We ran DFT (r2SCAN) on La2TiN3 in Immm and found that its mean atomic volume is 16 Å³ per atom.
When TiCrC2 in No. 194 is calculated with r2SCAN+rVV10, the mean atomic volume is 9 Å³ per atom.
We ran DFT (r2SCAN) on CaAcIn in P63/mmc and found that its mean atomic volume is 35 Å³ per atom.
We ran r2SCAN+rVV10 on olivine-type Mg2SnS4 and found that its mean atomic volume is 22 Å³ per atom.
When YMg2Au3 in No. 164 is calculated with DFT (r2SCAN), the mean atomic volume is 20 Å³ per atom.
We ran r2SCAN+rVV10 on Ag8In7ZrTe8Se8 in No. 5 and found that its mean atomic volume is 30 Å³ per atom.
We ran DFT (r2SCAN) on RuAuBe2 in Fm-3m and found that its mean atomic volume is 11 Å³ per atom.
When Co2MnAl in No. 225 is calculated with DFT (r2SCAN), the mean atomic volume is 11 Å³ per atom.
When Sr5O4 in No. 87 is calculated with DFT (r2SCAN), the mean atomic volume is 20 Å³ per atom.
When Th3Ni3As4 in I-43d is calculated with DFT (r2SCAN), the mean atomic volume is 19 Å³ per atom.
We ran r2SCAN+rVV10 on Sr3Ag2Sn3 in No. 63 and found that its mean atomic volume is 29 Å³ per atom.
We ran DFT (r2SCAN) on Pt4B3 in C2/c and found that its mean atomic volume is 13 Å³ per atom.
When AgIn24As7Se48 in P1 is calculated with r2SCAN+rVV10, the mean atomic volume is 27 Å³ per atom.
We ran DFT (r2SCAN) on ScFe3Co8Ga4 in No. 166 and found that its mean atomic volume is 12 Å³ per atom.
When Ca2Zn2Te in R-3m (no spin) is calculated with DFT (r2SCAN), the mean atomic volume is 26 Å³ per atom.
When MoAl2 in No. 70 is calculated with DFT (r2SCAN), the mean atomic volume is 15 Å³ per atom.
When CdZn15Ta8N24 in P1 is calculated with r2SCANh, the mean atomic volume is 13 Å³ per atom.
We ran r2SCAN+U on InMo7(P2O7)8 in No. 2 and found that its mean atomic volume is 13 Å³ per atom.
When Mn2Ni2GeSi in No. 26 is calculated with DFT (r2SCAN), the mean atomic volume is 13 Å³ per atom.
When Cu2HgGeTeS3 in No. 8 is calculated with DFT (r2SCAN), the mean atomic volume is 22 Å³ per atom.
We ran r2SCANh on Mg3Hg12RuS16 in No. 217 and found that its mean atomic volume is 25 Å³ per atom.
We ran DFT (r2SCAN) on Er7PtS5 in Cmcm and found that its mean atomic volume is 22 Å³ per atom.
We ran r2SCAN+rVV10 on NaIn2AsSe2 in No. 119 and found that its mean atomic volume is 30 Å³ per atom.
We ran DFT (r2SCAN) on MgNiSi2 in No. 11 and found that its mean atomic volume is 15 Å³ per atom.